First-principles data

Formula; Case; Functional; Remark; Relative enthalpy at 298 K (vs. separated reactants) [kJ mol⁻¹]
the reactant complex of the gas-phase insertion TiBr4 + SiHCl → Ti(SiHBrCl)Br3; singlet; PBE0-D3(BJ)//ωB97X-D3(BJ); not checked against measurements; -78.5